Crystal & System & Theory & Remark & Result \\
\hline
InGaZnO4 (amorphous, 6.9 surface OH per nm²) & N atom (in C6H18N3Ta; bonded to 2 C and Ta; N-C 1.45 Å, N-Ta 1.99 Å; one of 2 alike) of the adsorbed product of the step O-H* + O-Ta(NMe2)4* → (O)2Ta(NMe2)3* + HNMe2 (earlier: Ta(NMe2)5 binds at O-H and loses NMe2 as HNMe2), adsorption density 0.86 nm⁻² & r2SCAN ΔSCF on r2SCAN+rVV10 geometries & its lab check passed, but had no case like this; one small patch, and a learned potential made the glass; the surface is metastable, as it has a lower form; the product may have lower forms & N 1s binding energy (referenced to the vacuum level of the adsorbate-free surface, calibrated to one measured line) 403.31 eV \\
interstitial carbon close to the interface of SiO2 with the (11-20) face of 4H-SiC & 2.5 Å into the amorphous SiO2 from interface 2, bonded to 2 O + 1 Si at charge +2, bonded to 2 O + 1 Si at charge -2, Fermi level at the VBM of 4H-SiC, against graphite & r²SCAN & one site in one model; includes a wider rearrangement of the stack; its rebonding leaves an atom further out short of a bond; not checked against measurements & formation energy of the defect with charge q = -1 5.34 eV; formation energy of the defect with charge q = -2 8.09 eV \\